Calculated properties

bare TiN(100), reaction Mo(CO)6 → Mo(CO)5* + CO* at a full inhibitor layer of iodoethane (bound by EtI → C2H5* + I*; 1.7 per nm²), 1.78 nm² cell | rev-vdW-DF2//r2SCAN+rVV10 (remark: not checked against measurements; its electronic state is in doubt; the inhibitors move aside, over an unknown barrier) | energy of the transition state with respect to the separated reactants: -0.06 eV | activation energy E<sub>a</sub> referenced to the adsorbed state: 0.99 eV | change in transition-state energy on inhibition, inhibited minus uninhibited, most favourable site on each surface: 0.52 eV | E(adsorbed products) − E(separated reactants): -0.89 eV
amorphous HfO2 with 6.7 OH per nm², carrying the product of Ru(tmm)(CO)3 → Ru(tmm)(CO)2* + CO, H2 adsorbed, 1.19 nm² periodic slab, gas held at 10 Pa | transition-state theory on r2SCAN+rVV10 (remark: not checked against measurements; one patch of a glass that a learned potential made) | common logarithm of the fraction of sites occupied by the intact molecule at equilibrium at 250 °C, disregarding reactions: -7.4
clean W(110), tris(dimethylamino)silane adsorbed on a full inhibitor layer of butanethiol (bound by BuSH → C4H9S* + ½ H2; 6.1 per nm²), 1.48 nm² periodic slab, gas held at 10 Pa | transition-state theory on r2SCAN+rVV10 (remark: not checked against measurements; with estimated vibrations) | common logarithm of the fraction of sites occupied by the intact molecule at equilibrium at 250 °C, disregarding reactions: -10.8
amorphous SiO<sub>2</sub> with 4.1 OH/nm², reaction Ru(tmm)(CO)3 → Ru(tmm)(CO)2* + CO (Ru(tmm)(CO)3 = tricarbonyl(trimethylenemethane)ruthenium) at a full inhibitor layer of octylphosphonic acid (bound by OctPO3H2 + OH* → PC8H18O3* + H2O; 4.1 per nm²), 1.45 nm² periodic slab model | rev-vdW-DF2//r2SCAN+rVV10 (remark: not checked against measurements; from a constrained structure, not a true saddle; one patch of a glass that a learned potential made; the slab has a lower form) | energy of the transition state with respect to the separated reactants: 6.11 eV | activation energy E<sub>a</sub> referenced to the adsorbed state: 6.61 eV | change in transition-state energy on inhibition, inhibited minus uninhibited, most favourable site on each surface: 5.03 eV
clean Ru(0001), tris(acetylacetonato)ruthenium adsorbed on a full inhibitor layer of (dimethylamino)trimethylsilane (bound by SiMe3(NMe2) → SiC5H14N* + ½ H2; 1.9 per nm²), 1.57 nm² periodic slab model | r2SCAN+rVV10 (remark: not checked against measurements) | molecular E<sub>ads</sub>, negative for exothermic adsorption: -0.91 eV
clean Cu(111), reaction CCTBA → Co2(CO)5(C6H10)* + CO* (CCTBA = dicobalt hexacarbonyl tert-butylacetylene) at a full inhibitor layer of aniline (bound by aniline → C6H6N* + ½ H2; 5.4 per nm²), 1.48 nm² periodic slab model | optB88-vdW//r2SCAN+rVV10 (remark: not checked against measurements; a structure isn't fully relaxed; a surface atom is drawn up, over an unknown barrier; from a constrained structure, not a true saddle; its electronic state is in doubt) | energy of the transition state with respect to the separated reactants: 1.02 eV | activation energy E<sub>a</sub> referenced to the adsorbed state: 1.91 eV